tetragonal ordered Mg$_{0.5}$Zn$_{0.5}$Ag (P4/mmm, no. 123) | r2SCAN meta-GGA | resistivity ρ at 300 K: 5.1 micro-ohm cm
tetragonal SrPtSi$_{3}$ (I4mm, no. 107) | DFT (PBEsol) | resistivity ρ at 300 K: 20.9 micro-ohm cm
hexagonal HfBeB (P$\bar{6}$m2, no. 187) | r2SCAN meta-GGA | resistivity ρ at 300 K: 10.8 micro-ohm cm
BaIr2Al9 (P6/mmm) | DFT (PBEsol) | resistivity ρ at 300 K: 22.8 micro-ohm cm
cubic copper(II) selenide (F$\bar{4}$3m, no. 216) | DFT (PBEsol) | resistivity ρ at 300 K: 19.4 micro-ohm cm
tetragonal zirconium silicon selenide (P4/nmm, no. 129) | DFT (PBEsol) | resistivity ρ at 300 K: 20.2 micro-ohm cm
tetragonal MgRh$_{4}$Al$_{3}$ (P4/mmm, no. 123) | r2SCAN meta-GGA | resistivity ρ at 300 K: 2.7 micro-ohm cm
tetragonal CaNi$_{2}$Si$_{2}$ (I4/mmm, no. 139) | DFT (PBEsol) | resistivity ρ at 300 K: 12.6 micro-ohm cm
hexagonal Zr$_{3}$C (P6$_{3}$/mmc, no. 194) | r2SCAN meta-GGA | resistivity ρ at 300 K: 38.2 micro-ohm cm
cubic Ta$_{2}$TcMn (Fm$\bar{3}$m, no. 225) | r2SCAN meta-GGA | resistivity ρ at 300 K: 5.2 micro-ohm cm
hexagonal SrPtAs (P6$_{3}$/mmc, no. 194) | DFT (PBEsol) | resistivity ρ at 300 K: 50.3 micro-ohm cm
hexagonal BaTlSn$_{4}$ (P6/mmm, no. 191) | r2SCAN meta-GGA | resistivity ρ at 300 K: 33.3 micro-ohm cm
cubic LiIrIn$_{2}$ (Fm$\bar{3}$m, no. 225) | r2SCAN meta-GGA | resistivity ρ at 300 K: 9.2 micro-ohm cm
monoclinic LaRuSi$_{2}$ (P2$_{1}$/m, no. 11) | r2SCAN meta-GGA | resistivity ρ at 300 K: 43.2 micro-ohm cm
CaMgGa3 (I-4m2) | DFT (PBEsol) | resistivity ρ at 300 K: 15.6 micro-ohm cm
orthorhombic LiScPd$_{3}$ (Cmmm, no. 65) | r2SCAN meta-GGA | resistivity ρ at 300 K: 7.3 micro-ohm cm